Simulation summary

With DFT-PBEsol, we obtain for IrO8Ti2W [Cmm2] (+0.75% [001] uniaxial strain) a N(E) within ~0.4 eV of E_F of 0.216 states/eV per atom, an energy relative to the unstrained structure of 0.440 meV per atom and an applied uniaxial stress (σ > 0 for tension) of 1.817 GPa.

With AM05, we obtain for Al2Li5 [C2/c] a N(E) within ~0.4 eV of E_F of 0.330 states/eV per atom.